DFT results

Crystal & Symmetry & System & Functional & Formation energy [eV] \\
\hline
TiSiC2 & R3m, No. 160 & neutral interstitial C (C_i), relative to the pure elements, supercell of 28 atoms & MACE-MPA-0 (machine-learned potential) & 1.15 \\
ordered In0.25Al0.75P & P3m1, No. 156 & neutral In vacancy (V_In), relative to the pure elements, supercell of 32 atoms & PET-OMat-S+D3(BJ) (machine-learned potential) & 3.80 \\